| Crystal | Space group | Case | Functional | Remark | Result |
|---|---|---|---|---|---|
| TaNb2AsP2 | Imm2 | neutral As interstitial, 48-atom cell | DFT-HSE06 | - | calculated gap between the highest occupied and lowest unoccupied levels 0.000 eV |
| RuAl2 | I4/mmm | Zr substituting for Ru, 1 in 9 | mBEEF | doubtful: the moment doesn't fit the electron count, so bands are partly filled on this k-mesh | calculated gap between the highest occupied and lowest unoccupied levels 0.000 eV |
| Ga4As3Sb | Pmm2 | neutral Ga vacancy (next to 4 As), 32-atom cell | DFT-HSE06 | - | calculated gap between the highest occupied and lowest unoccupied levels 0.000 eV |
| AsMg2P3Sn2 | C2 | Si_P (site 1 of 2), 1 out of 12 | DFT-HSE06 | - | calculated gap between the highest occupied and lowest unoccupied levels 0.660 eV; cell spin magnetic moment 1 μB; largest on-site spin moment 0.219 μB |